Calculated properties

According to SCAN, ferroelectric orthorhombic HfO₂ (+1.6% uniaxial strain along [010]) has an effective mass of electrons of 1.83 m_0.